DFT results

Calculations on one Na interstitial in hydrogenated amorphous silicon carbide, a-SiC:H, at 42% H (charge state q = +1, electron chemical potential at midgap, average over the cells' most stable sites) with r2SCAN (remark: not checked against measurements; the glass is a bond-switching model) yield a solution energy (against bulk Na) of 0.05 eV and a solution energy (against a free Na atom) of -1.03 eV.
Calculations on Ir_i in amorphous HfSiO4 (charge state q = +3, electron chemical potential at midgap, average over the cells' most stable sites) with r2SCAN (remark: not checked against measurements; a learned potential made the glass) yield a solution energy (against bulk Ir) of 5.40 eV and a solution energy (against a free Ir atom) of -1.71 eV.
With r²SCAN+rVV10, we obtain for one Ar atom in amorphous SiN:H containing 20 at.% hydrogen (modeled as Si44N62H26) (lowest-energy solute site in one amorphous cell, centred 2.19 Å from the nearest atom of the solute-free host, minimum solute–host separation r(Ar–H) = 2.46 Å) (remark: not checked against measurements; the glass is a bond-switching model) a solution energy (from the free gas, negative if bound) of 0.22 eV and a zero-point correction to the solution energy of 0.02 eV.
With PBEsol on rescaled r²SCAN geometries, we obtain for the V_Al–F complex in Al2Au [No. 225] (F coordinated by 1 Al, vacancy formation energy included, F from HF releasing H2, removed Al referenced to elemental Al) (remark: not checked against measurements) a solution energy (without zero-point energy) of 2.19 eV.